With GW (G0W0@HSE06), we obtain for Al2SeSCl2 (Pm) (-1.2% uniaxial strain along [010]) a computed smallest direct gap of 6.023 eV and a median energy of the optical transitions of 10.05 eV. With PBEsol+D3(BJ), we obtain for SnClF3 (Cmcm, orthorhombic) (pressurized to 4 GPa) a computed smallest direct gap of 1.608 eV. With DD-RSH-CAM, we obtain for tetragonal potassium niobium oxide (biaxially strained by +2% in the (110) plane, cell otherwise fixed) a computed smallest direct gap of 4.662 eV. Calculations on SnGe5Se5Te (P3m1, trigonal) with HSE yield a computed smallest direct gap of 0.791 eV.